PbSn2Si in R3m, uniaxially strained by -1% along [0001]
functional: PBEsol
volume: 32.1 Å³/atom

ordered Ba0.5Sr0.5TiO3 in Pm
functional: r2SCAN
remark: doubtful
reciprocal of the direction-averaged inverse hole effective mass: 1.450 m₀

stishovite (SiO2) in P42/mnm, at 9 GPa
functional: PBE
ΔV/V0: -3.104 %

LaB6 in Pm-3m, on the lattice of CaB6
functional: PBEsol
density of states within about 0.2 eV of the Fermi energy: 0.128 states/eV per atom
G_VRH: 135.1 GPa
Young's modulus (Voigt–Reuss–Hill average): 325.1 GPa
elastic constant C11: 492.4 GPa
elastic constant C12: 27.68 GPa
elastic constant C44: 92.43 GPa
experiment: unstrained LaB6 (CaB6 type, Pm-3m): Young's modulus 479 GPa; unstrained LaB6 (Pm-3m): C11 453.3 GPa (single crystal, 300 K, sound velocity), C12 18.2 GPa (single crystal, 300 K, sound velocity), C44 90.1 GPa (single crystal, 300 K, sound velocity)

ordered W0.25Mo0.75Te2 in Imm2, +1% [001] uniaxial strain, lateral dimensions fixed
functional: rev-vdW-DF2
E(ε) − E(0): 0.920 meV/atom
uniaxial tensile stress (negative in compression): 1.236 GPa

ZnTlPt2 in P4/mmm
functional: vdW-DF
remark: doubtful: it includes the strain energy of another functional's geometry
ΔHf: -0.05 eV per atom

Sn2SSe3 in P2/m, +1.2% biaxial strain in the (001) plane
functional: optB88-vdW
average electron effective mass: 0.29 m₀

Ag3LiCl4 in C2/m
functional: PW91
average electron effective mass: 0.31 m₀

GeTaCSn in Pmm2, at 4.5 GPa
functional: rev-vdW-DF2
volume: 19.3 Å³/atom

Fe5Co2 in Fmmm
functional: r2SCAN
density of states within about 0.2 eV of the Fermi energy: 0.412 states/eV per atom
spin polarization near the Fermi level: -39.05 %
maximum atom-resolved spin moment: 2.678 μ_B

ordered W0.5Mo0.5SeTe in P-6m2
functional: MACE-MPA-0+D3(BJ) (machine-learned potential)
remark: without LO-TO splitting
highest Γ-point phonon frequency: 316 cm⁻¹

PdNiAg2 in Pmmm, -0.8% biaxial strain in the (010) plane
functional: PBE
unit-cell parameter a: 2.777 angstrom
unit-cell parameter b: 3.984 angstrom
unit-cell parameter c: 5.548 angstrom
crystal density: 10.30 g/cc
nearest-neighbor distance averaged over all atoms: 2.732 angstrom
minimum first-shell distance around Ag: 2.690 angstrom